Simulation summary

Formula & Space group & Functional & vib. free energy (50 K) [meV atom⁻¹] & vib. free energy (100 K) [meV atom⁻¹] & vib. free energy (200 K) [meV atom⁻¹] & vib. free energy (298 K) [meV atom⁻¹] & vib. free energy (600 K) [meV atom⁻¹] & vib. free energy (1000 K) [meV atom⁻¹] \\
\hline
SnGeS$_2$ & #26 & r2SCAN+rVV10 & 29 & 24 & 3 & -29 & -172 & -419 \\
K2Hf3OF12 & R-3m & r²SCAN & 52 & 50 & 38 & 17 & -85 & -278 \\
Mn$_2$InTaO$_6$ & #146 & r2SCAN+U & 60 & 58 & 48 & 30 & -63 & -242 \\
NdBi$_2$O$_4$Cl & #123 & r²SCAN & 46 & 43 & 27 & 3 & -112 & -323 \\
Na$_5$NpO$_6$ & #12 & r²SCAN & 54 & 52 & 41 & 22 & -76 & -262 \\
GeVO$_4$ & #65 & r2SCAN+U & 80 & 79 & 74 & 63 & -5 & -149 \\
BaSrMg$_2$Si$_2$ & #99 & r²SCAN & 32 & 28 & 9 & -20 & -154 & -389 \\
CaZnGe$_2$N$_4$ & #82 & r²SCAN & 73 & 72 & 63 & 48 & -34 & -196 \\
La2SiO4(CN2) & P21/c & r²SCAN & 86 & 84 & 75 & 58 & -27 & -191 \\
BaMg$_5$Sb$_4$ & #164 & r2SCAN+rVV10 & 27 & 21 & -2 & -35 & -183 & -438 \\
AgTaS3 & Cmcm & r²SCAN & 39 & 35 & 17 & -10 & -136 & -360 \\
SrZnMn(PO4)2 & P-1 & r2SCAN+U & 82 & 81 & 71 & 55 & -28 & -189 \\
PrCo2Ge2 & I4/mmm, no. 139 & r²SCAN & 32 & 29 & 11 & -17 & -147 & -378 \\
n = 3 Ruddlesden–Popper Sr$_4$Ti$_3$O$_{10}$ & - & r²SCAN & 58 & 56 & 45 & 26 & -71 & -255 \\
Lu$_4$Zr$_3$O$_{12}$ & #2 & r²SCAN & 63 & 61 & 51 & 34 & -56 & -231 \\
NaSmSe$_2$ & #166 & r2SCAN+rVV10 & 23 & 18 & -5 & -40 & -191 & -451 \\